Calculated properties

compound & case & theory & remark & zinc-67 isotropic hyperfine constant [MHz] & ⁶⁷Zn HFC tensor principal value of least magnitude [MHz] & intermediate-magnitude ⁶⁷Zn A-tensor principal component [MHz] & principal value of A(⁶⁷Zn) with the largest magnitude [MHz] \\
\hline
amorphous InGaZnO_x (In/Ga/Zn molar ratio 1/1/2) & Zn atom (neighbours O at 1.91, 1.98 and 2.05 Å; nearest metal In at 3.00 Å; 2.16 Å from the defect) at an O vacancy with one H 4.7 Å away (charge 0; as H on metal; the missing O was bonded to 1 In and 2 Zn; the metals nearest to the vacant site are In at 1.6 Å, Zn at 2.2 Å, Zn at 2.4 Å, Zn at 3.1 Å and Ga at 3.4 Å) & LAK on r2SCAN geometries & not checked against measurements; a learned potential made the glass; it may ionize in a larger cell; the isotropic part lacks core polarization; this form is never the stable one in HSE06 & 83.0 & 76.0 & 79.0 & 94.0 \\
non-crystalline Ga-Zn oxide of metal composition Ga:Zn = 1:5 & Zn atom (neighbours O at 1.96, 2.00, 2.12 and 2.20 Å; H at 1.88 Å; nearest metal Zn at 2.74 Å; 1.88 Å from the defect) at an O vacancy holding one H (charge 0; as H on metal; the missing O was bonded to 4 Zn; nearest metals Zn at 1.9 Å, Zn at 1.9 Å, Zn at 2.2 Å, Zn at 2.7 Å and Zn at 2.9 Å) & r²SCAN & not checked against measurements; a learned potential made the glass; it may ionize in a larger cell; the isotropic part lacks core polarization; this form is never the stable one in HSE06 & 18.0 & 16.5 & 17.2 & 20.3 \\
amorphous InGaZnO_x (In/Ga/Zn molar ratio 1/3/6) & Zn atom (neighbours O at 1.90, 1.96 and 1.98 Å; nearest metal Zn at 2.69 Å; 1.9 Å from the defect) at an O vacancy holding one H (charge 0; as H on metal; the missing O was bonded to 1 Ga and 3 Zn; nearest metals Zn at 1.5 Å, Zn at 1.9 Å, Zn at 2.3 Å, Ga at 2.5 Å and In at 3.6 Å) & LAK on r2SCAN geometries & not checked against measurements; a learned potential made the glass; it may ionize in a larger cell; the isotropic part lacks core polarization; this form is never the stable one in HSE06 & 235 & 221 & 225 & 260 \\
non-crystalline In-Zn oxide of metal composition In:Zn = 1:3 & Zn atom (neighbours O at 1.96, 1.97 and 2.10 Å; nearest metal In at 2.96 Å; 5.23 Å from the defect) at an O vacancy holding one H (charge 0; as H on metal; the missing O was bonded to 2 In and 2 Zn; nearest metals In at 2.0 Å, Zn at 2.1 Å, Zn at 2.3 Å, In at 2.6 Å and Zn at 2.7 Å) & LAK on r2SCAN geometries & not checked against measurements; a learned potential made the glass; it may ionize in a larger cell; the isotropic part lacks core polarization; this form is never the stable one in HSE06 & 221 & 212 & 215 & 237 \\
non-crystalline In-Zn oxide of metal composition In:Zn = 1:1 & Zn atom (neighbours O at 1.93 and 1.95 Å; nearest metal Zn at 2.69 Å; 3.19 Å from the defect) with the most spin in its sphere at an O vacancy holding one H (charge 0; as H on metal; the missing O was bonded to 1 In and 2 Zn; nearest metals Zn at 1.8 Å, Zn at 1.9 Å, In at 2.7 Å, Zn at 3.2 Å and Zn at 3.7 Å) & LAK on r2SCAN geometries & not checked against measurements; a learned potential made the glass; the isotropic part lacks core polarization; this form is never the stable one in HSE06 & 655 & 644 & 645 & 677 \\
amorphous InGaZnO_x (In/Ga/Zn molar ratio 2/1/3) & Zn atom (neighbours O at 1.89, 1.93, 2.10 and 2.12 Å; nearest metal Zn at 2.89 Å; 2.23 Å from the defect) at an O vacancy holding one H (charge 0; as H on metal; the missing O was bonded to 1 In and 2 Zn; nearest metals Zn at 1.9 Å, In at 2.2 Å, Zn at 2.2 Å, In at 2.8 Å and Zn at 3.1 Å) & LAK on r2SCAN geometries & not checked against measurements; a learned potential made the glass; it may ionize in a larger cell; the isotropic part lacks core polarization; this form is never the stable one in HSE06 & 6.0 & -1.9 & 4.1 & 15.8 \\